DFT results

Compound & Space group & Case & Functional & Result \\
\hline
Li$_4$VO$_4$F & Cc, no. 9 & - & DFT (r2SCAN) & ΔH$_f$ -2.64 eV/atom \\
K$_7$Cu$_5$Si$_5$H$_{10}$ & P321, no. 150 & - & hybrid DFT (HSE06) & net magnetization 0.00 Bohr magnetons per atom \\
Zn$_2$HfTiN$_4$ & Pc, no. 7 & - & DFT (PBEsol) & mean atomic volume 11.2 Å^3/atom \\
Be$_6$Al$_6$C$_3$Se$_5$S$_4$ & P$\bar{4}$m2, no. 115 & - & r2SCAN, from the elastic constants & polycrystalline P-wave velocity V$_P$ 7.53 km s⁻¹; shear-wave speed in the polycrystal 4.48 km s⁻¹; Θ$_D$ (elastic) 582 K \\
HgZnTe2 & P-4m2 & - & DFT (r2SCAN) & a-axis lattice thermal conductivity at 300 K (r2SCAN, phonon BTE) 1.84 W/(m·K); κ$_L$ along b at 300 K (r2SCAN, phonon BTE) 1.84 W/(m·K); phonon thermal conductivity along the c axis at 300 K from r2SCAN Boltzmann transport calculations 1.20 W/(m·K); mean free path above which phonons carry half of the heat at 300 K (Boltzmann transport, r²SCAN) 15.7 nm; isotropic average of the lattice thermal conductivity tensor at 300 K without isotopic disorder (phonon Boltzmann equation, r2SCAN meta-GGA) 1.64 W/(m·K); four-phonon scattering rate of heat-carrying phonons normalized to their total rate at 300 K (Boltzmann equation, r2SCAN functional) 29.5 % \\
Cu$_2$Al$_2$Te$_3$Se & C2, no. 5 & - & a model fitted to full electron-phonon transport (PBEsol, on bands fitted to HSE06's, with spin-orbit coupling) & optimal orientation-averaged n-type S²σ from a model fitted to full e-ph matrix elements 12 μW/(cm K²) \\
Pb$_2$WO$_5$ & C2/m, no. 12 & temperature: 900, bands: hse06, carriers: electrons, doping: 19 & AMSET without the carriers' screening of phonons (r2SCAN's bands fitted to HSE06's, with spin-orbit coupling) & electron mobility at 900 K (AMSET) 1 cm2/V·s; electron mobility μ$_e$ at 900 K along the second-highest-mobility axis (AMSET) 1 cm2/V·s; fraction of electron scattering due to polar phonons in the pure crystal at 900 K 95 %; electron POP scattering rate at 900 K (undoped crystal) 1156.4 per ps; AMSET carrier mobility at an n-type doping level of 10¹⁹ cm⁻³ and T = 900 K 1 cm2/V·s; σ (AMSET, n$_e$ = 10¹⁹ cm⁻³, T = 900 K) 2 S/cm \\
LiLa$_2$SbS$_5$ & Pnma, no. 62 & - & DFT (r2SCAN) & density 4.70 g/cm³; E$_{compound}$ − E$_{competing}$ phases 88 meV/atom; cohesive energy E$_c$ 4.63 eV/atom \\
BeWN2 & P63mc & (10-10) surface & DFT (r2SCAN) & E$_{vac}$ − E$_F$ 4.14 eV \\
TlBi$_3$Te$_2$I$_6$ & Pc, no. 7 & - & r2SCAN+rVV10 & mean atomic volume 40.7 Å^3/atom \\
Cs2Co3CuAs4 & C222 & - & DFT (r2SCAN) & B$_0$ 39 GPa \\
Be5O4F2 & Amm2 & - & DFT (r2SCAN) & ΔH$_f$ -2.98 eV/atom \\